Simulation summary

InGa3Se4 (R3m)
functional: rev-vdW-DF2
hole mass (harmonic mean over directions): 0.121 m_e